HSE06 with spin–orbit coupling gives electrons as charge carriers in fluorite-type radium fluoride a Seebeck coefficient S at T = 600 K and doping concentration 1e+18 cm⁻³ of -474 μV/K, a Seebeck coefficient S at T = 600 K and doping concentration 1e+19 cm⁻³ of -279 μV/K and a Seebeck coefficient S at T = 600 K and doping concentration 1e+20 cm⁻³ of -109 μV/K.